Relaxed structures from a DFT study of N(CH3)2 adsorbed on Al/Rh-terminated RhAl(110) precovered with 11.9 Al per nm²

They can include metastable forms and reference structures, such as a clean host or a free molecule. Learned potentials proposed many of the starting structures, and made any amorphous part.

A slab (Al44C2H6NRh32), relaxed in rev-vdW-DF2 with the first 32 atoms held:
85
Lattice="10.3569 0 0 -3.4523 9.7646 0 0 0 25" pbc="T T F"
Rh 0.863 1.221 6
Al 3.452 1.221 6
Rh 6.042 1.221 6
Al 8.631 1.221 6
Al 0 3.662 6
Rh 2.589 3.662 6
Al 5.178 3.662 6
Rh 7.768 3.662 6
Rh -0.863 6.103 6
Al 1.726 6.103 6
Rh 4.315 6.103 6
Al 6.905 6.103 6
Al -1.726 8.544 6
Rh 0.863 8.544 6
Al 3.452 8.544 6
Rh 6.042 8.544 6
Al 0 0 8.114
Rh 2.589 0 8.114
Al 5.178 0 8.114
Rh 7.768 0 8.114
Rh -0.863 2.441 8.114
Al 1.726 2.441 8.114
Rh 4.315 2.441 8.114
Al 6.905 2.441 8.114
Al -1.726 4.882 8.114
Rh 0.863 4.882 8.114
Al 3.452 4.882 8.114
Rh 6.042 4.882 8.114
Rh -2.589 7.324 8.114
Al 0 7.324 8.114
Rh 2.589 7.324 8.114
Al 5.179 7.324 8.114
Rh 0.875 1.212 10.207
Al 3.459 1.231 10.225
Rh 6.041 1.219 10.228
Al 8.626 1.211 10.219
Al 0.007 3.669 10.22
Rh 2.587 3.661 10.228
Al 5.178 3.662 10.226
Rh 7.767 3.662 10.211
Rh -0.861 6.104 10.228
Al 1.719 6.096 10.22
Rh 4.316 6.102 10.21
Al 6.904 6.103 10.226
Al -1.733 8.534 10.225
Rh 6.042 8.546 10.227
Rh 0.851 8.553 10.207
Al 3.457 8.553 10.219
Rh 2.59 0 12.339
Rh -0.852 2.433 12.28
Rh 4.324 2.456 12.335
Rh 6.041 4.882 12.324
Rh 2.578 7.333 12.279
Rh 7.757 7.31 12.336
Al 0.015 0.02 12.399
Rh 7.768 0 12.351
Al 1.711 2.42 12.4
Al 6.929 2.462 12.405
Rh 0.863 4.883 12.354
Al 3.463 4.914 12.403
Al 8.619 4.851 12.405
Al 0.014 7.345 12.4
Al 5.153 7.302 12.403
Al 1.711 9.745 12.401
Al 3.41 1.164 14.44
Al -1.681 8.603 14.438
Al 8.733 1.33 14.457
Al -0.076 3.526 14.457
Al 5.249 3.765 14.496
Al 6.837 5.995 14.496
Al 1.801 6.241 14.457
Al 3.351 8.433 14.457
Al 6.124 1.239 14.859
Al 2.575 3.747 14.855
Al -0.849 6.02 14.858
Al 5.961 8.522 14.855
N 2.587 0.004 15.858
H 0.855 1.222 16.136
H 0.862 8.547 16.143
C 1.608 0.693 16.733
C 0.11 9.081 16.737
H 4.079 0.052 17.378
H 2.126 1.428 17.374
H -0.412 8.35 17.38
H -2.359 9.723 17.376

A slab (Al44C2H6NRh32), relaxed in rev-vdW-DF2 with the first 32 atoms held:
85
Lattice="10.3569 0 0 -3.4523 9.7646 0 0 0 25" pbc="T T F"
Rh 0.863 1.221 6
Al 3.452 1.221 6
Rh 6.042 1.221 6
Al 8.631 1.221 6
Al 0 3.662 6
Rh 2.589 3.662 6
Al 5.178 3.662 6
Rh 7.768 3.662 6
Rh -0.863 6.103 6
Al 1.726 6.103 6
Rh 4.315 6.103 6
Al 6.905 6.103 6
Al -1.726 8.544 6
Rh 0.863 8.544 6
Al 3.452 8.544 6
Rh 6.042 8.544 6
Al 0 0 8.114
Rh 2.589 0 8.114
Al 5.178 0 8.114
Rh 7.768 0 8.114
Rh -0.863 2.441 8.114
Al 1.726 2.441 8.114
Rh 4.315 2.441 8.114
Al 6.905 2.441 8.114
Al -1.726 4.882 8.114
Rh 0.863 4.882 8.114
Al 3.452 4.882 8.114
Rh 6.042 4.882 8.114
Rh -2.589 7.324 8.114
Al 0 7.324 8.114
Rh 2.589 7.324 8.114
Al 5.179 7.324 8.114
Rh 0.874 1.204 10.227
Al 3.446 1.218 10.224
Rh 6.033 1.226 10.187
Al 8.633 1.212 10.2
Al 0.009 3.666 10.239
Rh 2.575 3.672 10.227
Al 5.178 3.662 10.197
Rh 7.772 3.659 10.198
Rh -0.874 6.111 10.249
Al 1.725 6.095 10.241
Rh 4.317 6.105 10.206
Al 6.918 6.114 10.247
Rh 0.856 8.55 10.22
Al 3.454 8.541 10.194
Rh 6.073 8.527 10.234
Al -1.728 8.538 10.27
Rh 4.286 9.76 12.243
Rh 4.33 2.443 12.284
Rh 9.498 2.401 12.297
Rh 6.04 4.862 12.289
Al 0.065 7.328 12.348
Rh 2.625 7.336 12.316
Rh 2.613 0.008 12.395
Al 5.197 0.007 12.388
Al 1.723 2.435 12.398
Al 6.921 2.432 12.4
Al 8.61 4.814 12.361
Rh 0.863 4.885 12.408
Al 3.462 4.899 12.395
Al 5.201 7.309 12.375
Al -3.444 9.746 12.442
Rh -2.55 7.34 12.53
Al 8.696 1.133 14.415
Al 3.525 1.266 14.43
Al 5.192 3.688 14.445
Al 3.545 8.508 14.444
Al -0.129 3.403 14.486
Al 6.783 5.846 14.472
Al 1.899 6.332 14.51
Al -1.278 8.55 14.531
Al -0.765 5.928 14.711
Al 2.483 3.769 14.91
Al 6.107 1.212 14.991
Al 6.267 8.443 14.962
H 0.916 1.127 15.946
N -2.464 8.764 16.123
C 1.032 0.356 16.718
H -2.352 6.767 16.884
H 1.995 0.52 17.233
C -2.27 7.803 17.238
H 0.214 0.48 17.45
H -1.277 7.944 17.7
H 7.313 7.965 18.007
